We ran r2SCAN meta-GGA on Ag1 Ge1 La3 S7 (space group P6$_{3}$, No. 173) and found that its net spin moment is 0.0 μB/atom.
When Bi1 Pt2 Te3 (space group P3m1, No. 156) is calculated with r2SCAN meta-GGA, the net spin moment is 0.0 μB/atom.
When Ni1 P1 Sc1 (space group F$\bar{4}$3m, No. 216) is calculated with r2SCAN+rVV10, the net spin moment is 0.0 μB/atom.
When ZrTaB4 (space group P6/mmm) is calculated with r2SCAN meta-GGA, the net spin moment is 0.0 μB/atom.
We ran HSE06 hybrid DFT on In1 O3 Y1 (space group R$\bar{3}$, No. 148) and found that its net spin moment is 0.0 μB/atom.
When Au2 La1 N2 Th1 (space group P4mm, No. 99) is calculated with r2SCAN meta-GGA, the net spin moment is 0.0 μB/atom.
We ran r2SCAN meta-GGA on TlBa3N3 (space group P63/m) and found that its net spin moment is 0.0 μB/atom.
We ran r2SCAN meta-GGA on H2 Mg1 (space group Pa$\bar{3}$, No. 205) and found that its net spin moment is 0.0 μB/atom.
When Mo1 Na1 Nb1 O6 (space group P2$_{1}$, No. 4) is calculated with r2SCANh, the net spin moment is 0.0 μB/atom.
We ran r2SCAN+rVV10 on Cs1 S2 Tm1 (space group P6$_{3}$/mmc, No. 194) (remark: 4f moments left out) and found that its net spin moment is 0.0 μB/atom.
We ran r2SCAN meta-GGA on Al3 O6 Y1 (space group C2/m, No. 12) and found that its net spin moment is 0.0 μB/atom.
We ran r2SCAN+rVV10 on H2 Rb2 Se1 Te1 (space group Pm, No. 6) and found that its net spin moment is 0.0 μB/atom.